Crystal, Symmetry, Theory, Volume [Å³ per atom]
BiSbOSe2, Cmc21, r²SCAN, 24